DFT results

detailed balance with unit sticking on optB88-vdW//rev-vdW-DF2 predicts that CH3CHCH2 on Ni-terminated delta-Ni2Si(100) (axes b < a < c) (remark: the same calculation in rev-vdW-DF2 missed its lab check on binding energies) has a common logarithm of the desorption rate coefficient k_des in s⁻¹ at 200 °C of 3.1, a common logarithm of the desorption rate coefficient k_des in s⁻¹ at 300 °C of 5.5 and a common logarithm of the desorption rate coefficient k_des in s⁻¹ at 400 °C of 7.1. DD-PBE0 on HSE06 geometries predicts that Hf on In's site next to a vacancy of In in InGaZnO4 [P2/m] (Ga and Zn ordered in rows, charge -1, spin 1/2, on the In site with 6 O at a mean 2.19 Å and the In site with 6 O at a mean 2.19 Å, about C1 symmetry, nucleus: In with 6 O at 2.14 to 2.22 Å, 5.07 Å from the atom with the most spin) has an integrated spin magnetization in the atom's Voronoi volume of 0.000 electrons. optB88-vdW//rev-vdW-DF2 gives the reaction Ni(iPr-amd)2(g) → Ni(s) + 2 CH3CH(CH3)NCHCH3(g) + 2 CH3CN(g) + C2H4(g) + H2(g) (iPr-amd: N,N'-diisopropylacetamidinate) (remark: this method missed its lab check, putting depositions too far uphill) an electronic energy change of the reaction, ΔE of 3.19 eV, a Gibbs free energy of reaction at 200 °C and 1 bar partial pressure of each gas of -1.43 eV, a Gibbs free energy of reaction at 300 °C and 1 bar partial pressure of each gas of -2.26 eV and a Gibbs free energy of reaction at 400 °C and 1 bar partial pressure of each gas of -3.09 eV. PBE0-D3(BJ) on r²SCAN+rVV10 geometries predicts that the reaction La-O + HF → La-F + H-O of one molecule with one La-O bond in LaAlO3 glass (at one 2.53 Å bond picked for a low transition state, with the attacked La bonded to 6 O, and the leaving O to 1 Al and 3 La at angles of 96°, 98° and 174° to the bond) (remark: a learned potential made the glass; the molecule falls apart with no barrier; the attacked bond doesn't fully break) has a calculated supercell band gap at Γ in the product state of 6.11 eV. transition-state theory on rev-vdW-DF2//r²SCAN+rVV10 (no better than guessing on published processes) gives the initial uptake of HfCl4 with no inhibitor on Si(100)-(2×1), with one Cl on each dimer atom versus amorphous SiO2 with 4.1 OH per nm² (precursor at 10 Pa) (remark: this method missed its lab check on sticking probabilities; first steps on ideal surfaces, not a film's selectivity; one patch of a glass that a learned potential made; the limits are for a further step that takes 1 s or no time; the slab has a lower form; this approach missed its lab check on selectivity; uptake on Cl-terminated Si is rough) a log10(uptake rate on Cl-terminated Si / uptake rate on SiO2) at 150 °C (lower bound) of -39.0, a log10(uptake rate on Cl-terminated Si / uptake rate on SiO2) at 250 °C (lower bound) of -34.3, a log10(uptake rate on Cl-terminated Si / uptake rate on SiO2) at 350 °C (lower bound) of -30.7, an upper limit of the log10 uptake rate ratio, Cl-terminated Si vs. SiO2, at 150 °C of -29.3, an upper limit of the log10 uptake rate ratio, Cl-terminated Si vs. SiO2, at 250 °C of -24.3 and an upper limit of the log10 uptake rate ratio, Cl-terminated Si vs. SiO2, at 350 °C of -20.5. harmonic transition-state theory on rev-vdW-DF2 gives the reaction CH2N* → CH2* + N* on Si-terminated HfSi(210) (axes b < c < a) (remark: this method missed its lab check on barriers) a log10 k_f(200 °C) in s⁻¹ of -3.2, a log10 k_f(300 °C) in s⁻¹ of -0.2, a log10 k_f(400 °C) in s⁻¹ of 1.8 and a log₁₀(k_−1/s⁻¹), reverse step, per site with θ = 1 for each reacting adsorbate, T = 300 °C of -5.2. DFT-HSE06 gives a near-interface O vacancy in HfO2/SiO2/strained Si0.5Ge0.5(001) (in-plane lattice constant of Si) (0.1 Å into the amorphous SiO2 from interface 1, the upper (001) face of Si0.5Ge0.5 against SiO2, at a site bonded to 2 Si) (remark: one site in one model) a total spin magnetisation in charge state -1 of 1 μ_B, a d_min(Si–Si) across the vacancy, q = -1 of 5.26 angstrom and a Hirshfeld spin population of the most spin-polarized atom, Si, charge state -1 of 0.49 μ_B. DFT-HSE06 gives oxygen interstitial (O_i) in a-In-Ga-Zn-O with In:Ga:Zn = 1:4:1 (at a site where it rests at charge 0 as a peroxide ion, with O bonded to Ga at 1.92 Å, Ga at 1.95 Å, and O bonded to Ga at 2.03 Å, Zn at 2.06 Å) (remark: a learned potential made the glass; not checked against measurements, and a related check on crystals missed; a single hole may be bound too weakly; one site in one model) an effective U of the defect of -0.61 eV. harmonic transition-state theory on optB88-vdW//rev-vdW-DF2 gives Co(CH3)Cl(ads) → CoCl(ads) + CH3(ads) on mixed-terminated (Al/Co) CoAl(110) (remark: the same calculation in rev-vdW-DF2 missed its lab check on barriers) a log10 k_f(200 °C) in s⁻¹ of 12.7, a log10 k_f(300 °C) in s⁻¹ of 12.9 and a log10 k_f(400 °C) in s⁻¹ of 13.1. ωB97X-D3(BJ) gives the complexed product pair [RuO3···Si(O)(OSiH3)3] from the reaction of RuO4 with Si(OSiH3)3 in the gas phase (doublet; second reactant: a molecular model of an E′ centre, which is a threefold Si with an unpaired electron; surface modeled: silica) a relative entropy at 298 K and 1 bar (vs. separated reactants) of -181.6 J/(mol K), a Hirshfeld partial charge summed over the first reactant's atoms of -0.12 e and a N_α − N_β on the first reactant fragment of 0.98. ωB97X-D3(BJ) gives the gas-phase abstraction Ir(EtCp)(chd) + H → Ir(cyclo[CH2CHCHCHCHCH])(EtCp) + H2 (chd: 1,3-cyclohexadiene) a r(C–H) of the reacting bond in the first reactant of 1.11 angstrom, a Mayer bond index for the C-H bond that reacts in the first reactant of 0.93, a Hirshfeld partial charge on the Ir atom of the first reactant of 0.15 e and a C Hirshfeld charge (reaction site, first reactant) of -0.08 e. r²SCAN+rVV10 predicts that the band of the N-C stretch of CH2 bonded to C and N (mixed with the N-C stretch of CH3 bonded to N; skeletal bend at Hf bonded to three N and Si; the higher in wavenumber of 2 such; 3 modes per cell) at the reacting site after the step Si-H* + Hf(NEtMe)4 → Si-Hf(NEtMe)3* + HNEtMe on Si(100)-(2×1), with one H on each dimer atom (1.2 nm² cell) (remark: the product may have lower forms) has a harmonic wavenumber of the lowest mode in the band of 1175 cm-1 and a max. harmonic freq. in the band of 1194 cm-1. DFT-r2SCAN predicts that beryllium on a rhodium site at a coherent twin boundary (CTB) on (111) in Rh [Fm-3m] (remark: not checked against measurements) has a ΔE_seg (site adjacent to the fault plane, nearest position, negative = segregation favored) of -0.092 eV. r²SCAN+rVV10 predicts that layered hexagonal Al0.67Sc0.33N doped with 8.33 cat% La, held flat (stress-free, one quasi-random Al28Sc16La4N48 cell) (remark: not checked against measurements) has a total energy relative to the wurtzite structure of 150.2 meV per formula unit. rev-vdW-DF2 predicts that the MoN(CO) adsorbate on the mixed molybdenum/nitrogen termination of beta-Mo2N(001) has a Mo-N bond length of the adsorbed species of 1.77 angstrom. RPBE + transition-state theory with a kT/h prefactor predicts that an As dangling bond (back-bonds to one As, one Ga and one In) near Al2O3 on In0.5Ga0.5As(001) with an As-terminated surface (1.4 Å into the In0.5Ga0.5As from interface 2, the lower As-terminated (001) face of In0.5Ga0.5As against Al2O3, total charge 0, reaction: As-H → bare As + H in a nearby bond) (remark: one path at one site in one model; the bonds that change differ from those named; not checked against measurements) has a log10 k_−1 (k_−1 in s⁻¹, reverse step, ZPE-corrected) at 125 °C of -1.7 and a log10 k_−1 (k_−1 in s⁻¹, reverse step, ZPE-corrected) at 400 °C of 4.5.